1. rhombohedral indium(II) telluride (R3m), isolated sheet, 1-layer-thick film: LDA CBM depth below vacuum 4.25 eV
2. (101)-oriented defect stannite zinc indium selenide surface (I-42m), slab thickness = 15.3 Å: GGA-PBEsol CBM depth below vacuum 4.83 eV
3. (110)-oriented orthorhombic chromium orthovanadate surface, slab thickness = 4.6 Å: GGA-PBE CBM depth below vacuum 6.13 eV
4. BaFe2PAs (I4mm), (100) surface, 3.9 Å film: GGA-PBE (remark: doubtful) CBM depth below vacuum 4.21 eV